Computed values

trigonal AcCoIO₆ (space group #149) by DFT-r2SCAN => iodine electric field gradient (V_zz) 1.30 ×10²¹ V/m², η of the EFG at I 0.33, I quadrupolar coupling constant C_Q (absolute value) 21.7 MHz, highest zero-field quadrupole resonance frequency of the I nuclei 6.37 MHz, oxygen electric field gradient (V_zz) 13.6 ×10²¹ V/m², η of the EFG at O 0.23
ZrTi4Ir5 (space group P4/mmm) by DFT-r2SCAN => zirconium electric field gradient (V_zz) -7.10 ×10²¹ V/m², η of the EFG at Zr 0.00, Zr quadrupolar coupling constant C_Q (absolute value) 30.2 MHz, highest zero-field quadrupole resonance frequency of the Zr nuclei 9.06 MHz
C11H16Cl2N2OPdS (space group P-1) by r²SCAN+rVV10 => oxygen electric field gradient (V_zz) -18.9 ×10²¹ V/m², η of the EFG at O 0.83, O quadrupolar coupling constant C_Q (absolute value) 11.7 MHz, highest zero-field quadrupole resonance frequency of the O nuclei 3.18 MHz, sulfur electric field gradient (V_zz) -15.9 ×10²¹ V/m², η of the EFG at S 0.78
tetragonal In₅Sc₄Sr (space group #123) by DFT-r2SCAN => strontium electric field gradient (V_zz) -3.12 ×10²¹ V/m², η of the EFG at Sr 0.00, Sr quadrupolar coupling constant C_Q (absolute value) 23.0 MHz, highest zero-field quadrupole resonance frequency of the Sr nuclei 3.83 MHz
monoclinic Hf₃Mn₈V (space group #8) by DFT-r2SCAN => vanadium electric field gradient (V_zz) -1.44 ×10²¹ V/m², η of the EFG at V 0.94, V quadrupolar coupling constant C_Q (absolute value) 1.81 MHz, highest zero-field quadrupole resonance frequency of the V nuclei 0.351 MHz
monoclinic CaO₆RhY₂ (space group #14) by DFT-r2SCAN => rhodium electric field gradient (V_zz) -17.1 ×10²¹ V/m², η of the EFG at Rh 0.40
trigonal DyO₈RbSe₂ (space group #147) by DFT-r2SCAN => rubidium electric field gradient (V_zz) 2.88 ×10²¹ V/m², η of the EFG at Rb 0.00, Rb quadrupolar coupling constant C_Q (absolute value) 9.29 MHz, highest zero-field quadrupole resonance frequency of the Rb nuclei 4.65 MHz, selenium electric field gradient (V_zz) -6.71 ×10²¹ V/m², η of the EFG at Se 0.00
orthorhombic AlAu₃Sr₂ (space group #25) by DFT-r2SCAN => aluminum electric field gradient (V_zz) 3.92 ×10²¹ V/m², η of the EFG at Al 0.18, Al quadrupolar coupling constant C_Q (absolute value) 13.9 MHz, highest zero-field quadrupole resonance frequency of the Al nuclei 4.14 MHz
Rb2Cu3ZnF12 (space group R-3m) by DFT-r2SCAN => rubidium electric field gradient (V_zz) -0.45 ×10²¹ V/m², η of the EFG at Rb 0.26, Rb quadrupolar coupling constant C_Q (absolute value) 1.44 MHz, highest zero-field quadrupole resonance frequency of the Rb nuclei 0.730 MHz, copper electric field gradient (V_zz) -9.08 ×10²¹ V/m², η of the EFG at Cu 0.07
rhombohedral In₂Ta₃Te₆ (space group #155) by r²SCAN+rVV10 => indium electric field gradient (V_zz) -0.76 ×10²¹ V/m², η of the EFG at In 0.00, In quadrupolar coupling constant C_Q (absolute value) 14.2 MHz, highest zero-field quadrupole resonance frequency of the In nuclei 2.36 MHz, tellurium electric field gradient (V_zz) -5.13 ×10²¹ V/m², η of the EFG at Te 0.58
BaSn3As3 (space group R-3) by r²SCAN+rVV10 => arsenic electric field gradient (V_zz) -5.68 ×10²¹ V/m², η of the EFG at As 0.72, As quadrupolar coupling constant C_Q (absolute value) 42.7 MHz, highest zero-field quadrupole resonance frequency of the As nuclei 23.1 MHz
RhPdP (space group Pnma) by DFT-r2SCAN => rhodium electric field gradient (V_zz) -0.94 ×10²¹ V/m², η of the EFG at Rh 0.85, phosphorus electric field gradient (V_zz) -3.13 ×10²¹ V/m², η of the EFG at P 0.26
monoclinic BaF₈V₂ (space group #12) by r²SCAN+U => barium electric field gradient (V_zz) 1.50 ×10²¹ V/m², η of the EFG at Ba 0.28, Ba quadrupolar coupling constant C_Q (absolute value) 8.54 MHz, highest zero-field quadrupole resonance frequency of the Ba nuclei 4.33 MHz, vanadium electric field gradient (V_zz) 8.55 ×10²¹ V/m², η of the EFG at V 0.27
orthorhombic Ba₂CuO₆Tl₂ (space group #64) by r²SCAN+U => copper electric field gradient (V_zz) -4.60 ×10²¹ V/m², η of the EFG at Cu 0.05, Cu quadrupolar coupling constant C_Q (absolute value) 24.5 MHz, highest zero-field quadrupole resonance frequency of the Cu nuclei 12.2 MHz
monoclinic CuLa₂Rh (space group #11) by DFT-r2SCAN => rhodium electric field gradient (V_zz) 4.99 ×10²¹ V/m², η of the EFG at Rh 0.31, copper electric field gradient (V_zz) 4.26 ×10²¹ V/m², η of the EFG at Cu 0.63, Cu quadrupolar coupling constant C_Q (absolute value) 22.6 MHz, highest zero-field quadrupole resonance frequency of the Cu nuclei 12.1 MHz
Zn2GaTaN4 (space group Pmn21) by DFT-r2SCAN => zinc electric field gradient (V_zz) -1.65 ×10²¹ V/m², η of the EFG at Zn 0.85, Zn quadrupolar coupling constant C_Q (absolute value) 4.88 MHz, highest zero-field quadrupole resonance frequency of the Zn nuclei 1.32 MHz, gallium electric field gradient (V_zz) -2.22 ×10²¹ V/m², η of the EFG at Ga 0.55